DFT results

| compound | space group | case | method | remark | surface energy per unit area [J/m²] |
|---|---|---|---|---|---|
| monoclinic Cd2K2O4Sr | C2/m | (010) facet, film 7.4 angstroms in thickness | r2SCAN | - | 0.68 |
| tetragonal Al3Co2Cu | P4/mmm | (110) facet, film 4.0 angstroms in thickness | SOGGA | doubtful: it includes the strain energy of another functional's geometry | 2.27 |
| NbNi | P4/mmm | (110) surface, 5.7 Å film | HISS+SOC | doubtful: it includes the strain energy of another functional's geometry | 2.44 |
| Ag3Br2Cl2 | P-1 | (100) surface, 7.8 Å film | mBEEF | doubtful: it includes the strain energy of another functional's geometry | 0.14 |
| hexagonal NSc2Sn | P6_3/mmc | (11-20) facet, film 4.9 angstroms in thickness | SevenNet-0 (machine-learned potential) | - | 1.13 |
| hexagonal AlAuHf | P6_3/mmc | (11-20) facet, film 8.9 angstroms in thickness | SCAN+rVV10 | doubtful: it includes the strain energy of another functional's geometry | 2.14 |
| PdAgZn2 | Fm-3m | (110) surface, 10.8 Å film | LDA | doubtful: it includes the strain energy of another functional's geometry | 1.34 |
| TaMnPt2 | I4/mmm | (100) surface, 3.9 Å film | r2SCAN | doubtful: it includes the strain energy of another functional's geometry | 2.15 |
| USb | Fm-3m | (001) surface, 9.1 Å film | PET-OMat-S (machine-learned potential) | - | 0.67 |
| hexagonal IrSb2Sc6 | P-62m | (10-10) facet, film 6.6 angstroms in thickness | r2SCAN | - | 1.05 |
| ZrGe | Pnma | (001) surface, 10.7 Å film | r2SCAN+SOC | doubtful: it includes the strain energy of another functional's geometry | 1.39 |
| YScAl2N4 | R3m | (11-20) surface, 4.7 Å film | PBEsol | doubtful: the cell isn't fully relaxed | 2.42 |
| Cd5S3Te2 | Imm2 | (100) surface, 6.5 Å film | HSE06 | - | 0.32 |
| ScSeS | C2/m | (001) surface, 15.1 Å film | HSE06 | - | 0.32 |
| monoclinic Br5Fr2Na3 | C2/m | (010) facet, film 7.0 angstroms in thickness | r2SCAN | - | 0.23 |
| tetragonal MoNiPdPt | P4mm | (110) facet, film 7.7 angstroms in thickness | r2SCAN+rVV10 | - | 2.72 |
| tetragonal CdZr | P4/nmm | (001) facet, film 8.9 angstroms in thickness | PET-OMAD-S (machine-learned potential) | - | 2.08 |
| tetragonal Fe3PdPt2 | P4/mmm | (110) facet, film 7.6 angstroms in thickness | PBEsol+SOC | - | 2.43 |
| orthorhombic MgPb2S3 | Immm | (100) facet, film 7.9 angstroms in thickness | MS1 | doubtful: it includes the strain energy of another functional's geometry | 0.43 |
| monoclinic HfMo8Nb2 | C2/m | (001) facet, film 6.9 angstroms in thickness | MACE-MPA-0 (machine-learned potential) | - | 2.83 |
| K2AgAuS2 | C2/m | (010) surface, 12.6 Å film | r2SCAN+D4 | - | 0.28 |
| orthorhombic ordered InP0.25As0.75 | Pmn2_1 | (100) facet, film 10.7 angstroms in thickness | PET-MAD-S 1.6 (machine-learned potential) | - | 0.61 |
| orthorhombic Ir5Ta | Cmmm | (010) facet, film 11.6 angstroms in thickness | HSE03 | doubtful: it includes the strain energy of another functional's geometry | 2.96 |
| monoclinic Ba2PdPt | P2_1/m | (010) facet, film 6.9 angstroms in thickness | PET-OMat-S (machine-learned potential) | - | 0.48 |
| tetragonal PtSi2Ti2 | P4/mbm | (100) facet, film 12.4 angstroms in thickness | r2SCAN | - | 2.11 |
| tetragonal Ru5YZr4 | P4/mmm | (101) facet, film 9.6 angstroms in thickness | BEEF-vdW | doubtful: it includes the strain energy of another functional's geometry | 2.43 |
| monoclinic Li2Na2NpO5 | Cm | (010) facet, film 4.5 angstroms in thickness | r2SCAN | doubtful: it includes the strain energy of another functional's geometry | 0.57 |
| CaMnRuSi2 | I-4m2 | (100) surface, 4.0 Å film | PET-OMat-S (machine-learned potential) | - | 1.61 |
| tetragonal Al2CO | I-42d | (110) facet, film 7.8 angstroms in thickness | SevenNet-l3i5+D3(BJ) (machine-learned potential) | - | 2.15 |
| orthorhombic Ag5Ba3 | Cmcm | (110) facet, film 8.9 angstroms in thickness | r2SCAN | doubtful: it includes the strain energy of another functional's geometry | 0.64 |
| tetragonal Cs2F5MoO | I4mm | (100) facet, film 9.7 angstroms in thickness | SevenNet-l3i5+D3(BJ) (machine-learned potential) | - | 0.21 |
| monoclinic Ge2NaO6Sc | C2/c | (001) facet, film 8.0 angstroms in thickness | r2SCAN | - | 1.29 |